Formula; System; Method; Remark; Result
a Si dangling bond (backed by three O) near the interface of SiO2 on Si(001); 3.1 Å into the amorphous SiO2 from interface 1, total charge 0, reaction: Si• + H2 → Si-H + H; r2SCAN; "one path at one site in one model; an end point may not be fully relaxed; the products have a lower arrangement; only H's modes are counted; the same calculation in HSE06 missed its lab check"; "ZPE(TS) − ZPE(initial state), H isotope -0.103 eV; ZPE(TS) − ZPE(initial state), D isotope -0.073 eV; change in reverse barrier height due to zero-point energy, H case -0.062 eV; zero-point energy correction to the reverse barrier for deuterium -0.044 eV; ZPE correction to the reaction energy (H) -0.041 eV; difference in zero-point energy between products and reactants, with deuterium -0.029 eV"
amorphous In-Ga-Zn-O (In:Ga:Zn = 5:1:6); O atom (neighbours Zn at 1.96 Å (which has 4 O), Zn at 2.06 Å (5 O), Zn at 2.10 Å (5 O), In at 2.15 Å (6 O)), quenched structure 1, no defects, broadening of 1 eV, energy axis shifted so the ZnO peak matches experiment; r2SCAN with half a core hole; "not checked against measurements; a learned potential made the glass"; "O K-edge XANES peak height (absolute cross section, peak 1 of 3) 0.88 Mb; oxygen K-edge photoabsorption cross section at peak 2 of 3 0.98 Mb; σ_peak (O K-edge XAS, peak 3 of 3) 0.39 Mb"
Si(100)-(2×1):Cl with one Cl per dimer Si atom; recoil ejection of SiCl from the surface, 1.18 nm² cell, 0 K, one simulation of a 9.525 eV kick along the outward normal to the whole SiCl unit, which is anchored by 3 Si-Si bonds and whose Si sits 1.94 Å below the top atom; r2SCAN molecular dynamics; -; "normal translational energy of SiCl at t = 9.72 fs 8.56 eV; normal translational energy of SiCl at t = 20.2 fs 6.45 eV; normal translational energy of SiCl at t = 33.86 fs 3.97 eV; normal translational energy of SiCl at t = 50.64 fs 2.57 eV; normal translational energy of SiCl at t = 69.3 fs 1.84 eV; normal translational energy of SiCl at t = 91.64 fs 1.25 eV"
fluorinated β-Ga2O3(010), with 11.6 F per nm²; ligand transfer F* + Ga(CH3)3 → CH3* + GaF(CH3)2, which hands CH3 to a top Ga atom (originally bonded to 3 F and 2 O), 1.37 nm² cell; ωB97M-V//r2SCAN+rVV10; "not checked against measurements; a ligand has nearly transferred in the adsorbed state; the surface is metastable, as it has a lower form"; adsorption energy E_ads prior to reaction, with negative values for exothermic adsorption -1.28 eV
polar o-Hf0.5Zr0.5O2 with 6.25% of the cations replaced by Sb and 1.56% of the O sites left vacant as compensation; unstressed, one Hf15Zr15Sb2O63 SQS, uniform polarization inversion, SA-type oxygen displacement across the cation planes, Pbcm structure on the path; HSE06 on r2SCAN+rVV10 geometries; not checked against measurements; energy barrier for polarization reversal 175.8 meV per formula unit
clean (110) surface of molybdenum; "C atom (in CH3; bonded to 3 H, and to 3 Mo of the surface) of reacted AlHMe2 (split into CH3Al (on Mo), H (on Mo) and CH3 (on Mo)), areal coverage of 0.89 per square nanometer"; r2SCAN on r2SCAN+rVV10 geometries; other products may be lower; "ground-state Bader charge of C -0.59 e; QTAIM charge of C in the presence of the core hole, including the hole's charge -1.30 e; gain in QTAIM electron population of the adsorbate due to the core hole (exaggerates the charge transfer) 0.60"
bare ruthenium(0001); "reaction HfCl4 → HfCl3* + Cl* at a full inhibitor layer of C6H6 (bound by C6H6 → C6H6*; 2.5 per nm²), less one molecule per cell,, 10 Pa gas pressure, 1.57 nm² cell"; transition-state theory on r2SCAN+rVV10; "not checked against measurements; no saddle was found; the inhibitors move aside, over an unknown barrier; the product can fall back, so it assumes a further step that takes 1 s; the products lie above the transition state; with estimated vibrations"; "common logarithm of the net per-site reaction rate in s⁻¹ at 150 °C, competition from other reactions ignored -5.5; common logarithm of the net per-site reaction rate in s⁻¹ at 250 °C, competition from other reactions ignored -4.4; common logarithm of the net per-site reaction rate in s⁻¹ at 350 °C, competition from other reactions ignored -3.7"
amorphous Ta2O5 with 4.7 OH per nm²; "reaction [C4H9O3P]H* + HfCl4 → [C4H9O3P]HfCl3* + HCl at a full inhibitor layer of butylphosphonic acid (bound by BuPO3H2 + OH* → PC4H10O3* + H2O; 4.7 per nm²), less one molecule per cell,, 1.27 nm² cell"; HSE06-D3(BJ)//r2SCAN+rVV10; "not checked against measurements; from a constrained structure, not a true saddle; one patch of a glass that a learned potential made; the products lie above the transition state; the reference layer relaxed to a lower form; the slab has a lower form"; TS energy relative to separated reactants -1.12 eV
antipolar orthorhombic (Pbca) ZrO2 doped with 6.25 cat.% Y, charge-compensated by oxygen vacancies on 1.56% of the O sites; 0% biaxial strain relative to the polar phase's (111) plane, lowest-energy orientation for this phase, one Zr30Y2O63 SQS cell; HSE06 on r2SCAN+rVV10 geometries; not checked against measurements; relative energy (polar Pca2_1 film = 0) -2.6 meV per formula unit
amorphous In-Ga-Zn-O (In:Ga:Zn = 1:1:4); "O atom (bonded to 1 In and 2 Ga; 2.89 Å from the defect) at an O vacancy (charge 0; the missing O was bonded to 1 In, 1 Ga and 1 Zn; nearest metals Ga at 1.4 Å, In at 1.8 Å, Zn at 2.5 Å, In at 3.5 Å and In at 3.5 Å)"; r2SCAN; "not checked against measurements; a learned potential made the glass; with the core hole its sign may differ"; "initial-state O 1s binding energy relative to the average for oxygen in the defect-free film 0.12 eV; initial-state chemical shift of the O 1s XPS binding energy from the same atom's defect-free value -0.17 eV"
single gas-phase pair of neutral Cs and Pb atoms; different orbitals for different spins, lowest state found; scalar-relativistic r2SCAN; -; "expectation value of the total spin-squared operator S² at r = 2.6 Å 3.76; expectation value of the total spin-squared operator S² at r = 2.8 Å 3.76; expectation value of the total spin-squared operator S² at r = 3 Å 3.76"
OH-terminated amorphous SiO2 (4.1 OH nm⁻²); etch step (*O)3SiF + COF2(g) → (*O)2SiF2 + *OCOF (COF2 breaking the Si-O back bond), cleavage of the 1.63 Å bond of the Si initially coordinated by F at 1.58 Å and O at 1.60, 1.61 and 1.63 Å, cell area 1.45 nm²; transition-state theory on HSE06-D3(BJ)//r2SCAN+rVV10 with a ωB97M-V cluster correction; "r2SCAN+rVV10 missed its lab check on barriers; one patch of a glass that a learned potential made; one site of one small amorphous model; the reference surface relaxed to a lower form; the surface is metastable, as it has a lower form"; "log base 10 of the number of barrier crossings per second per open site from the gas at 25 °C and 1 Torr -27.5; log base 10 of the number of barrier crossings per second per open site from the gas at 250 °C and 1 Torr -15.5; log base 10 of the number of barrier crossings per second per open site from the gas at 600 °C and 1 Torr -8.9; log10 of the rate constant in s⁻¹ for passage from the adsorbed state through the TS at 25 °C -23.1; log10 of the rate constant in s⁻¹ for passage from the adsorbed state through the TS at 250 °C -8.5; log10 of the rate constant in s⁻¹ for passage from the adsorbed state through the TS at 600 °C -0.8"